Computed values

r²SCAN on r²SCAN+rVV10 geometries predicts that a Pca2_1 ZrO2 (001) slab in vacuum (6 cation layers) (polar axis c, 1×2 cell, with 2 × (OH⁻ added on the positive face and H⁺ added on the negative face), doped with 2 In for Zr and 1 O vacancy per 53 Å² cell, dopants in the outermost cation layer at the polarization's negative face) (remark: not checked against measurements; sensitive to the arrangement of H) has a change in vacuum-level offset upon doping (positive-polarization face minus negative-polarization face) of -0.09 eV.
HSE06 ΔSCF on r²SCAN+rVV10 geometries predicts that a surface Hf atom (bonded to 4 O and 2 F, and to Cl of the adsorbate; 1.0 Å below the adsorbate-free surface's top heavy atom) beside intact adsorbed TiCl4 on fluorinated monoclinic HfO2(001), with 7.6 bridging F per nm² (coverage 0.95 per nm²) (remark: its lab check passed, but had no case like this; one of several forms of this termination; the surface is metastable, as it has a lower form; its calibration, in a metal, may not carry over; less sure for a transition metal in a compound) has a Hf 4f7/2 core-level binding energy (CLBE, from the surface's pre-adsorption vacuum level, aligned to one measured peak) of 22.66 eV.
HSE06 on r²SCAN geometries gives an In atom (with a share of the trapped electrons; neighbours O at 2.15, 2.15, 2.22, 2.23 and 2.50 Å; nearest metal In at 2.98 Å; 2.0 Å from the defect) at an O vacancy with one H 4.1 Å away (charge -1; as H on metal; the missing O was bonded to 2 Ga and 1 Zn; the metals nearest to the vacant site are In at 2.0 Å, In at 2.1 Å, In at 2.4 Å, Ga at 2.8 Å and Ga at 3.5 Å) in am-InGaZnO4 (remark: such values missed their lab check, which had only other elements; a learned potential made the glass; it may ionize in a larger cell; metals trap two of the electrons, and in HSE06 such forms are almost never as stable as charge +1) a ¹¹⁵In nuclear quadrupole coupling constant (C_Q) of 170 MHz and a ηQ of 0.70.
r²SCAN ΔSCF predicts that a Zn atom (neighbours O at 1.95, 1.97, 2.06 and 2.08 Å; nearest metal Ga at 3.05 Å; 3.1 Å from the defect) at an O vacancy (charge +2; the missing O was bonded to 1 In, 1 Ga and 1 Zn; nearest metals Ga at 2.0 Å, Zn at 2.3 Å, In at 2.8 Å, Ga at 3.1 Å and Zn at 3.1 Å) in amorphous multicomponent oxide with In, Ga and Zn cations in a mole ratio of 1:4:1 (remark: not checked against measurements; a learned potential made the glass; includes a lasting rearrangement of the glass; without the cell's charged background, about 0.2 eV higher per unit of positive charge) has a Zn 2p core-level shift (CLS) from the mean Zn binding energy in the pristine film of 0.48 eV.